DFT results

At the r²SCAN level, the (001) surface of HoIr2Si2 (I4/mmm) (ending in half a plane of Ho over Si) shows a tensile surface stress averaged over directions of 0.8 N/m.

At the r²SCAN level, the (0001) surface of Zr2Fe3Ge (P63/mmc) (ending in half a plane of Ge over Zr) shows a tensile surface stress averaged over directions of 3.2 N/m.

At the r²SCAN level, the (110) surface of Ba2PtO3 (Immm) (ending in half a plane of O over Ba2PtO2) shows a tensile surface stress averaged over directions of 1.0 N/m.

According to r²SCAN, the (10-10) surface of BaMg2 (P63/mmc) (ending in Ba2Mg over 2 Mg) has a tensile surface stress averaged over directions of 0.4 N/m.

At the r²SCAN level, an ErPdTl(101̄0) slab (P6̄2m, No. 189) (half a plane of ErPdTl termination above Tl) shows a tensile surface stress averaged over directions of 0.7 N/m.

According to r²SCAN, a CoGeTe(001) slab (Pbca, No. 61) (Te termination above Co) has a tensile surface stress averaged over directions of 1.5 N/m.

According to r²SCAN, a ZrPdSb(100) slab (Pnma, No. 62) (Zr termination above Pd) has a tensile surface stress averaged over directions of -1.8 N/m.

According to r²SCAN, the (110) surface of YCu2O4 (C2/c) (ending in half a plane of Cu over YO) has a tensile surface stress averaged over directions of 0.3 N/m.

At the r2SCAN+rVV10 level, the (11-1) surface of Ba19In9N9 (C2/m) (ending in Ba over BaIn, Ba and In) shows a tensile surface stress averaged over directions of 0.4 N/m.

At the r²SCAN level, a HfZr₅N₅(010) slab (C2/m, No. 12) (HfZr₅N₅ termination above HfZr₅N₅) shows a tensile surface stress averaged over directions of 3.6 N/m.

At the r²SCAN level, the (0001) surface of V4GeC2As (P-6m2) (ending in half a plane of As over V) shows a tensile surface stress averaged over directions of 5.4 N/m.

At the r2SCAN+rVV10 level, the (10-12) surface of Sr3Te2Se (P-3m1) (ending in Sr3Te2Se over Sr3Te2Se) shows a tensile surface stress averaged over directions of 0.7 N/m.

According to r²SCAN, the (-113) surface of Fe2Co13 (P-1) (ending in Fe2Co13 over Fe2Co13) has a tensile surface stress averaged over directions of 2.5 N/m.

At the r²SCAN level, a La₂NiAgZn(100) slab (P2₁/m, No. 11) (Zn termination above Ag) shows a tensile surface stress averaged over directions of 0.3 N/m.

At the r2SCAN+U level, a LaCoB₃O₇(221) slab (Cmme, No. 67) (2 O termination above B) shows a tensile surface stress averaged over directions of 1.3 N/m.

At the r²SCAN level, a ScPtSi(001) slab (Pnma, No. 62) (Sc termination above PtSi) shows a tensile surface stress averaged over directions of 1.3 N/m.

At the r²SCAN level, the (101) surface of VAuGa (P4/nmm) (ending in Ga over V) shows a tensile surface stress averaged over directions of 1.6 N/m.

At the r²SCAN level, the (010) surface of Ti3SnC (Cmcm) (ending in Sn over 2 Ti) shows a tensile surface stress averaged over directions of 2.9 N/m.

According to r²SCAN, a DyNiSb₂(100) slab (P4/nmm, No. 129) (DyNiSb₂ termination above DyNiSb₂) has a tensile surface stress averaged over directions of 1.5 N/m.

At the r²SCAN level, an ErRuSi(001) slab (Pnma, No. 62) (Er termination above Si) shows a tensile surface stress averaged over directions of 2.7 N/m.

According to r2SCAN+rVV10, an AgC₂S₂O₆F₆(010) slab (P1̄, No. 2) (O termination above F) has a tensile surface stress averaged over directions of 0.0 N/m.

At the r²SCAN level, an YAlSi(010) slab (Cmcm, No. 63) (Y termination above Si) shows a tensile surface stress averaged over directions of 1.0 N/m.

At the r²SCAN level, the (101) surface of SrNi2Ge2 (I4/mmm) (ending in Ge over Ni) shows a tensile surface stress averaged over directions of 1.2 N/m.

According to r²SCAN, a CaCo₂Si₂(101) slab (I4/mmm, No. 139) (Si termination above Co) has a tensile surface stress averaged over directions of -0.6 N/m.

According to r²SCAN, the (210) surface of Gd2GeO5 (Pnma) (ending in 3 O over 2 O) has a tensile surface stress averaged over directions of 2.1 N/m.

At the r²SCAN level, a CrB-type NbB(110) slab (Cmcm, No. 63) (Nb termination above B) shows a tensile surface stress averaged over directions of 4.1 N/m.

At the r²SCAN level, a CeCo₂Si₂(101) slab (I4/mmm, No. 139) (Si termination above Co) shows a tensile surface stress averaged over directions of 1.3 N/m.

At the r²SCAN level, a Sc₃IrGa₂(101) slab (P4/mmm, No. 123) (ScGa termination above ScIr) shows a tensile surface stress averaged over directions of 1.9 N/m.

At the r2SCAN+rVV10 level, an Ag₂InGaTe₄(102) slab (I4̄2m, No. 121) (Ag₂InGaTe₄ termination above Ag₂InGaTe₄) shows a tensile surface stress averaged over directions of 0.5 N/m.

At the r²SCAN level, the (021) surface of ScPtGa2 (Cmcm) (ending in Sc over 2 Ga) shows a tensile surface stress averaged over directions of 1.1 N/m.

According to r2SCAN+rVV10, a CdInAsS(112̄0) slab (R3m, No. 160) (CdInAsS termination above CdInAsS) has a tensile surface stress averaged over directions of 0.3 N/m.

At the r²SCAN level, an YNi₂Si(010) slab (Pnma, No. 62) (Ni termination above YSi) shows a tensile surface stress averaged over directions of 0.9 N/m.